Simulation summary

DFT-r2SCAN run on amorphous Ga-Zn mixed oxide with a molar Ga-to-Zn ratio of 1:5, Zn atom (bonded to 5 O; 3.17 Å from the defect) at an O vacancy with one H 2.4 Å away (charge -1; as H on metal; the missing O was bonded to 4 Zn; the metals nearest to the vacant site are Zn at 1.6 Å, Zn at 1.6 Å, Zn at 1.8 Å, Zn at 2.3 Å and Zn at 3.2 Å) (remark: not checked against measurements; a learned potential made the glass; the structure isn't a minimum in HSE06; it may ionize in a larger cell; metals trap two of the electrons, and in HSE06 such forms are almost never as stable as charge +1; without the cell's charged background, about 0.2 eV higher per unit of positive charge; with the core hole its sign may differ) finished: initial-state Zn 1s binding-energy shift (relative to its element's mean in the defect-free film) = -0.39 eV, initial-state Zn 1s binding-energy shift (relative to the same atom without the defect) = -0.19 eV